Calculated properties

With HSEsol, we obtain for a (100)-oriented surface of tetragonal LaRhNiAl2 intermetallic [P4/nmm] (t_film = 6.4 Å) a theoretical band gap of 0.00 eV.
Calculations on a (11-20)-oriented surface of rhombohedral RbNbCl6 (rubidium niobium chloride) [R-3] (t_film = 9.4 Å) with HSE yield an electron affinity of 4.86 eV.
With r²SCAN, we obtain for a (10-10)-oriented surface of hexagonal LaCoZn intermetallic [P-62m] (t_film = 6.1 Å) a surface energy of 1.16 J/m2.
Calculations on a Hg substitutional on B (Hg_B) in tetragonal magnesium boron nitride [P4/mmm] (1-in-8 replacement) with GGA-PBEsol yield a substitution energy of 4.38 eV.